Simulation summary

K2PbHgCl6 in R3, No. 146, Sr-for-K substitution (Sr(K)) (site 2 of 2), substitution level 1/6
functional: DFT (r2SCAN)
cell parameter a: 7.553 Å
cell length c: 19.29 Å
average distance from the dopant site to its 6 nearest neighbors: 2.916 Å
relative change in mean atomic volume: 3.222 %

In3Te4 in R-3m, No. 166, Ti-for-In substitution (Ti(In)) (site 2 of 2), substitution level 1/12
functional: r²SCAN+D3(BJ)
cell parameter a: 4.270 Å
cell length c: 40.70 Å
average distance from the dopant site to its 6 nearest neighbors: 2.848 Å
relative change in mean atomic volume: -1.023 %

Ru, Ag at a substitutional site (Ag(Ru)), 6.25% Ag doping
functional: DFT (r2SCAN)
cell parameter a: 2.712 Å
cell length c: 4.296 Å
average distance from the dopant site to its 12 nearest neighbors: 2.728 Å
relative change in mean atomic volume: 1.480 %

NiSe in R-3m, No. 166, Sb-for-Ni substitution (Sb(Ni)), substitution level 1/14
functional: r²SCAN+D3(BJ)
cell parameter a: 3.701 Å
cell length c: 18.36 Å
average distance from the dopant site to its 7 nearest neighbors: 2.673 Å
relative change in mean atomic volume: 3.107 %

Hf4S3Se3Te2 in P3m1, No. 156
functional: r²SCAN+D3(BJ)
cell parameter a: 3.745 Å
cell length c: 25.00 Å

Pt3Ag2 in R-3m, No. 166
functional: DFT (r2SCAN)
cell parameter a: 2.782 Å
cell length c: 35.49 Å
density ρ: 16.78 g/cm^3
⟨dNN⟩: 2.782 Å
minimum distance between any two atoms: 2.782 Å

HfS3 in P21/m, No. 11, In-for-S substitution (In(S)) (site 1 of 3), 4.17% In doping
functional: r²SCAN+rVV10
cell parameter a: 5.057 Å
b-axis lattice constant: 3.577 Å
cell length c: 9.300 Å
mean shortest interatomic distance from the doping site: 2.666 Å
relative change in mean atomic volume: 2.619 %

Cu2CoSnSe4 in I-42m, Bi substituting for Sn, 1 in 4
functional: DFT (r2SCAN)
cell parameter a: 5.689 Å
cell length c: 11.30 Å
average distance from the dopant site to its 4 nearest neighbors: 2.758 Å
relative change in mean atomic volume: 1.125 %

Pt2PdAl in P4/mbm, No. 127, Zn-for-Al substitution (Zn(Al)), substitution level 1/8
functional: DFT (r2SCAN)
cell parameter a: 5.336 Å
cell length c: 4.159 Å
average distance from the dopant site to its 8 nearest neighbors: 2.616 Å
relative change in mean atomic volume: 0.050 %

Sr2Pt3PdAl4 in P-4m2, No. 115
functional: DFT (r2SCAN)
cell parameter a: 4.425 Å
cell length c: 10.09 Å

Ga2AlSb3 in Cc
functional: DFT (r2SCAN)
cell parameter a: 7.532 Å
b-axis lattice constant: 13.05 Å
cell length c: 7.534 Å
β (conventional cell): 109.5 deg

NaAlI4 in I-4, No. 82
functional: hybrid DFT (HSE06)
cell parameter a: 7.202 Å
cell length c: 11.46 Å

BaZn2Ga6 in P4/mmm, No. 123, Li-for-Ga substitution (Li(Ga)) (10-fold site), substitution level 1/24
functional: DFT (r2SCAN)
cell parameter a: 4.775 Å
cell length c: 7.883 Å
average distance from the dopant site to its 10 nearest neighbors: 2.757 Å
relative change in mean atomic volume: -1.197 %

MgY3Ir3Zn2 in Amm2, No. 38
functional: DFT (r2SCAN)
cell parameter a: 3.984 Å
b-axis lattice constant: 12.29 Å
cell length c: 7.119 Å
density ρ: 9.509 g/cm^3
⟨dNN⟩: 2.727 Å
minimum distance between any two atoms: 2.622 Å

Tl2Po in P3, No. 143, Sb-for-Po substitution (Sb(Po)) (site 1 of 3), 16.7% Sb doping
functional: r²SCAN+rVV10
cell parameter a: 8.588 Å
cell length c: 4.777 Å
average distance from the dopant site to its 9 nearest neighbors: 3.335 Å
relative change in mean atomic volume: -3.850 %

Cu2SiSSe2 in Cmc21
functional: hybrid DFT (HSE06)
cell parameter a: 11.52 Å
b-axis lattice constant: 6.636 Å
cell length c: 6.221 Å
density ρ: 4.821 g/cm^3
⟨dNN⟩: 2.249 Å
mean interatomic distance between copper and its 4 nearest neighbouring atoms: 2.410 Å